Computed values

With PET-OMat-S (machine-learned potential), we obtain for monoclinic Ag1 Au1 Co1 Pt1 Sn4 [Cm] a Hill-averaged shear modulus G_H of 20.40 GPa, a Hill-averaged Young's modulus of 56.57 GPa, a VRH Poisson's ratio of 0.387, a longitudinal wave speed c_L in a polycrystal of 3.304 km s⁻¹, a v_t (polycrystal) of 1.421 km s⁻¹ and a Debye temperature from elastic constants of 172.6 K.

With EAM (force field), we obtain for Fe3Co6Ni2Pd4 [P1] a Hill-averaged shear modulus G_H of 50.65 GPa, a Hill-averaged Young's modulus of 137.4 GPa, a relative energy vs. the Cm ordering with 67% heteroatomic pairs of -0.146 meV atom⁻¹, a VRH Poisson's ratio of 0.357, a longitudinal wave speed c_L in a polycrystal of 4.886 km s⁻¹ and a v_t (polycrystal) of 2.305 km s⁻¹.